Computed values

## AuLa₃O₆ [P2₁/c]
r²SCAN results
magnetization M: 0.00 μB/atom

## BaMnCu2Ge [P4/nmm]
r²SCAN results
bulk modulus B0: 63 GPa

## TaTiB₄ [Immm]
r²SCAN results
density: 8.54 g/cm3
E_coh: 7.17 eV atom⁻¹
total density of states (TDOS) at EF: 0.232 per eV per atom

## ZrNiSe₅ [Pnma]
r2SCAN+rVV10 results
formation energy from the elements: -0.72 eV atom⁻¹

## IrSrO₄ [P1̄]
r²SCAN results
density: 6.75 g/cm3
E_coh: 4.97 eV atom⁻¹

## LaTiVO6 [P-1]
r²SCAN results
formation energy from the elements: -3.27 eV atom⁻¹

## Sn₄Fe₄TiHf₂Sc [Pm]
r²SCAN results
formation energy from the elements: -0.22 eV atom⁻¹

## PdCu₂GeO₅ [P2/m]
r²SCAN results
formation energy from the elements: -0.97 eV atom⁻¹

## MnTi2Se6 [P-31m]
rev-vdW-DF2 results
remark: the magnetic order is undecided
site magnetic moment (max.): 2.71 μB
μ0M: 0.17 T
abs((N_↑ − N_↓)/(N_↑ + N_↓)) at EF: 51 %
energy of the lowest non-ferromagnetic order relative to the ferromagnetic state: -1 meV per magnetic atom

## bixbyite Ti2O3 [Ia-3]
HSE results
theoretical E_gap: 1.62 eV
experiment: Ti2O3 (corundum, R-3c): band gap 0.2 eV (approximate, semiconducting phase below 390 K)

## BaNa₂SiO₄ [Pnma]
r²SCAN results
theoretical E_gap: 4.63 eV

## Cu₃LaSb₂ [Cmcm]
r2SCAN+rVV10 results
atomic volume: 19.9 Å^3/atom

## Cr₃LaAs₃ [P6₃/mmc]
r2SCAN+rVV10 results
formation energy from the elements: -0.57 eV atom⁻¹

## (111)-oriented TcTi₃O₈ surface [C222]
r²SCAN results
surface energy σ: 0.83 J/m^2

## HfGaN₂ [P3̄m1]
r²SCAN results
density: 8.18 g/cm3
formation energy ΔEcp relative to the most competing phases: 206 meV per atom
E_coh: 5.80 eV atom⁻¹

## OsRu₃Ti₃Sb₂ [R3m]
r²SCAN results
modulus of rigidity: 101 GPa
Young's modulus E: 260 GPa